At the RPBE on rescaled rev-vdW-DF2 geometries level, an interstitial Cl atom beneath the TaSi2(10-12) surface with Si termination (Cl: 1.0 at./nm², strongest-binding site ≤ 2.15 Å deep) (remark: the same calculation in rev-vdW-DF2 missed its lab check on pure metals; a host atom moved far off its site; metastable, as a structure with a displaced host atom lies over 1 eV lower; reference state: a host atom moved far off its site) shows an energy relative to Cl on the surface of 6.69 eV.

According to DFT-HSE06, Ir_Al in aluminium nitride (AlN) (charge -1, spin 3/2, about C3v symmetry, nucleus: N with 3 Al at 1.84 Å and 1 Ir at 2.10 Å, 2.1 Å from the atom with the most spin) has an isotropic ¹⁴N hyperfine coupling a of 2.89 MHz, an axial ¹⁴N hyperfine coupling b (A∥ = a + 2b) of 0.66 MHz, a quadrupole coupling eQVzz/h of ¹⁴N of 1.70 MHz, a field-gradient asymmetry η of 0.00, a net spin on the atom (in its Voronoi cell) of 0.146 electrons and a net s spin on the atom (in its PAW sphere) of 0.004 electrons.

At the DFT-PBEsol level, polar orthorhombic (Pca21) Hf0.5Zr0.5O2 with Al on 6.25% of the cation sites and Ta on 6.25% of the cation sites ((001) film at 0% biaxial strain, one quasi-random Hf14Zr14Al2Ta2O64 cell, uniform polarization reversal with oxygen crossing the cation planes, through Pbcm) (remark: the same calculation in r2SCAN+rVV10 missed its lab check; real films switch at far lower fields) shows an intrinsic coercive field from the path's steepest slope (forward) of 15.4 MV/cm and an intrinsic coercive field from the path's steepest slope (backward) of 15.8 MV/cm.

According to HSE06 on r2SCAN geometries, an In atom (with a share of the trapped electrons; neighbours O at 2.05, 2.13 and 2.23 Å; nearest metal In at 3.00 Å; 4.37 Å from the defect) at interstitial H (charge -1; as a hydroxyl; nearest metals In at 2.3 Å, In at 2.6 Å, In at 2.7 Å, In at 2.9 Å and In at 3.0 Å) in amorphous In2O3 (remark: such values missed their lab check, which had only other elements; a learned potential made the glass; metals trap two of the electrons, and in HSE06 such forms are almost never as stable as charge +1; includes a lasting rearrangement of the glass) has a quadrupole coupling C_Q of ¹¹⁵In of -308 MHz and a field-gradient asymmetry η of 0.55.

According to PBE0-D3(BJ)//ωB97X-D3(BJ), the product complex (PC) for HfF3I + HI → HfF2I2 + HF (protolysis, gas phase) (singlet state) (remark: not checked against measurements) has an enthalpy at 298 K relative to the separated reactants of 1.4 kJ/mol.

According to PBEsol on HSE06 geometries, the Ta_Hf–N_i complex in monoclinic hafnium(IV) oxide in P21/c, #14 (charge -3, spin 1/2, about C1 symmetry, nucleus: Hf with 7 O at 2.03 to 2.60 Å and 1 N at 2.23 Å, 3.42 Å from the atom with the most spin) (remark: hardly checked against measurements for such a metal; the isotropic part lacks core polarization) has an isotropic ¹⁷⁷Hf hyperfine coupling a of 104 MHz and an axial ¹⁷⁷Hf hyperfine coupling b (A∥ = a + 2b) of -1.03 MHz.

At the DFT-HSE06 level, Zr on Si's site near the interface of orthorhombic Hf0.5Zr0.5O2(100) on amorphous SiO2 (1.5 Å into the amorphous SiO2 from interface 1, at a site bonded to 4 O) (remark: one site in one model; this method missed its lab check) shows a transition level above valence band of orthorhombic Hf0.5Zr0.5O2 (0/-1) of 5.36 eV, a transition level below conduction band of orthorhombic Hf0.5Zr0.5O2 (0/-1) of 0.20 eV, a transition level above valence band of amorphous SiO2 (0/-1) of 5.89 eV and a transition level below conduction band of amorphous SiO2 (0/-1) of 1.58 eV.

According to RPBE ΔSCF on r2SCAN+rVV10 geometries, a C atom (in CH3; bonded to 3 H, and to 3 Cu of the surface) of the adsorbed product of the step Pt(MeCp)Me3 → Pt(MeCp)Me2* + Me* on pristine Cu(111) (areal coverage of 1.14 per square nanometer) (remark: its lab check passed, but had no case like this; the product may have lower forms) has a core-level C 1s binding energy (from the Fermi level, calibrated to one measured line) of 283.87 eV.

According to r2SCAN+rVV10, 4H-SiC(000-1):H (1 ML H on the top C layer) after substitution of 9.2 H nm⁻² by I (A = 0.98 nm² per surface cell) (remark: on the hexagonally stacked one of this polytype's two terraces; this coverage is unstable against its neighbours, or a lower structure was missed) has a number of broken back bonds in the cell of 0.

At the r2SCAN + transition-state theory with a kT/h prefactor level, an O vacancy near the interface of GeO2 on Ge(001) (5.1 Å into the amorphous GeO2 from interface 2, total charge 0, reaction: Ge-Ge + HF → Ge-F + H-Ge) (remark: one path at one site in one model; may include a change elsewhere in the stack; not checked against measurements) shows a log10 of the zero-point-corrected forward rate per second (at 125 °C) of -1.8, a log10 of the zero-point-corrected forward rate per second (at 400 °C) of 4.5, a log10 of the zero-point-corrected reverse rate per second (at 125 °C) of -13.0 and a log10 of the zero-point-corrected reverse rate per second (at 400 °C) of -2.2.

At the DFT-r2SCAN level, an O atom (bonded to 1 In, 1 Ga and 1 Zn at 1.83 to 2.03 Å) in amorphous multicomponent oxide with In, Ga and Zn cations in a mole ratio of 3:2:1 (quenched structure 7, no defects) (remark: such values missed their lab check; a learned potential made the glass) shows a quadrupole coupling C_Q of ¹⁷O of 5.42 MHz and a field-gradient asymmetry η of 0.61.

At the HSE06 (relaxed in HSE06) level, interstitial H in non-crystalline In-Sn oxide of metal ratio In:Sn = 5:1 (155-atom model no. 4) (remark: a learned potential made the glass; not checked against measurements; the RPA puts such levels lower in energy) shows a transition level below conduction band (+1/-1, between each charge's most stable site, counting only the hydride at -1) of -1.28 eV and a transition level below conduction band (+1/-1, between each charge's most stable site) of -0.84 eV.

According to RPBE//rev-vdW-DF2, the reaction AlH2(Cp)* → AlH2* + (Cp)* on Al-terminated NiAl(100) (remark: an adsorbate's ring lies on the surface, and has nearly left its metal; the barrier may be far too high, as the top wasn't joined to the reactant; no saddle, as the path falls straight to the products) has an energy of the proposed path's top above the adsorbed reactant of 0.45 eV.

At the level of a collision-limit estimate on CCSD(T)//PBE0-D3(BJ), the gas-phase reaction [Zn(OMe)2]2 → 2 Zn(OMe)2 (remark: not checked against measurements) shows a log10 of an upper bound on the high-pressure rate constant in s⁻¹ (200 °C) of -1.8, a log10 of an upper bound on the high-pressure rate constant in s⁻¹ (300 °C) of 1.8 and a log10 of an upper bound on the high-pressure rate constant in s⁻¹ (400 °C) of 4.4.

At the RPBE level, a Si dangling bond (backed by two Si and one O) near the interface of HfO2 on Si(001) (0.4 Å into the Si from interface 1, the upper (001) face of Si against HfO2, total charge 0, reaction: Si-H → bare Si + H in a nearby bond) (remark: one path at one site in one model; the same calculation in HSE06 missed its lab check) shows a forward barrier of 2.58 eV.

According to B2GP-PLYP-D3(BJ)//ωB97X-D3(BJ), the gas-phase dissociative ionization e⁻ + W(CO)4(NCMe) → W(CO)3(NCMe)⁺ + CO + 2 e⁻ (NCMe: acetonitrile) (remark: not checked against measurements) has a thermochemical threshold energy at 0 K of 8.97 eV.